the gas-phase reaction Mo(N(CH3)2)4 + Si(NH2)4 → Mo(N(CH3)2)3(NH2) + Si(NH2)3(N(CH3)2), second reactant: a molecular model of an amino group; surface modeled: silicon nitride by ωB97X-D3(BJ) → r(Mo–N) for the bond formed in the first product 1.95 Å, Mayer's bond order for the new molybdenum-nitrogen bond in the first-listed product 1.08, first product's Hirshfeld charge on molybdenum 0.65 e, d(Si–N) of the new bond in the second product 1.72 Å, second-product Mayer bond order for the newly created Si–N bond 1.11, Hirshfeld charge at the Si center of the second product 0.47 e
transition state of the gas-phase protolysis Mo(N(CH3)2)4 + (CH3)3CNH2 → Mo((CH3)3CNH)(N(CH3)2)3 + HN(CH3)2, on the singlet surface by ωB97X-D3(BJ) → d(Mo–N) of the breaking bond 2.19 Å, Mayer bond order of the breaking Mo–N bond 0.53, d(H–N) of the breaking bond 1.45 Å, Mayer bond order of the breaking H–N bond 0.33, length of the developing molybdenum–nitrogen bond 2.33 Å, Mayer bond order (MBO) of the Mo–N bond being formed 0.48